compound	space group	theory	remark	enthalpy of mixing ΔH_mix from the P312 end members RbHgBiBr6 and RbHgBiCl6 [meV per atom]
RbHgBiBr5Cl	P1	r²SCANh	doubtful: it includes the strain energy of another functional's geometry	-1.458